Simulation summary

Within rev-vdW-DF2, SiPh(OMe)3 adsorbed on bare Co(0001) (coverage 0.68 per nm², intact) (remark: the same calculation in r2SCAN+rVV10 missed its lab check) is found to have a binding energy to the surface (negative if bound) of -2.42 eV.
The reaction Sc(HCOO)* + F* + HCOOH(g) → Sc(HCOO)2* + HF(g) at a top Sc atom (originally bonded to 5 F) on ScF3(100) surface at its five-coordinated site (1.62 nm² surface cell) was studied in rev-vdW-DF2//r2SCAN+rVV10 (remark: not checked against measurements; a state may be metastable), where its ligand uptake energy (negative = exothermic) equals 0.01 eV.